{"compound": "Fr₂SnCl₄", "space_group": "No. 139", "method": "rMS-RPBEl", "formation energy [eV per atom]": -1.51}
{"compound": "CdRuPdIn", "space_group": "No. 216", "method": "DFT (r2SCAN)", "formation energy [eV per atom]": -0.16}
{"compound": "MgZn4S5", "space_group": "R3m", "method": "PET-OMAD-S (machine-learned potential)", "formation energy [eV per atom]": -0.94}
{"compound": "Hf5InPt4", "space_group": "C2/m", "method": "hybrid DFT (HSE06)", "formation energy [eV per atom]": -0.87}
{"compound": "MgYZn2In", "space_group": "I-4m2", "method": "DFT (PBEsol)", "formation energy [eV per atom]": -0.32}
{"compound": "BaAu₂O₂", "space_group": "No. 141", "method": "DFT (r2SCAN)", "formation energy [eV per atom]": -1.27}
{"compound": "La₂AgAl₇", "space_group": "No. 115", "method": "r2SCAN+SOC", "remark": "doubtful: it includes the strain energy of another functional's geometry", "formation energy [eV per atom]": -0.43}
{"compound": "Ce3CoSn", "space_group": "Pm-3m", "method": "PET-OMat-S (machine-learned potential)", "formation energy [eV per atom]": -0.36}
{"compound": "Li₂TlRhO₄", "space_group": "No. 10", "method": "hybrid DFT (HSE06)", "formation energy [eV per atom]": -1.20}
{"compound": "PdNiSn4", "space_group": "P4/mmm", "method": "DFT (r2SCAN)", "formation energy [eV per atom]": -0.23}
{"compound": "Ba2ZrTiS6", "space_group": "Fm-3m", "method": "MACE-MPA-0 (machine-learned potential)", "formation energy [eV per atom]": -1.69}
{"compound": "Sc₃BrCl₂I₆", "space_group": "No. 8", "method": "PET-OMat-S+D3(BJ) (machine-learned potential)", "formation energy [eV per atom]": -1.58}
{"compound": "AgZn₂AlO₄", "space_group": "No. 121", "method": "SevenNet-0 (machine-learned potential)", "formation energy [eV per atom]": -1.64}
{"compound": "gallium niobate", "space_group": "No. 12", "method": "vdW-DF-cx", "remark": "doubtful: it includes the strain energy of another functional's geometry", "formation energy [eV per atom]": -2.47}
{"compound": "ZrTi₂AgIn₂", "space_group": "No. 139", "method": "DFT (PBEsol)", "formation energy [eV per atom]": -0.18}
{"compound": "Y₄Al₂O", "space_group": "No. 139", "method": "hybrid DFT (HSE06)", "formation energy [eV per atom]": -1.12}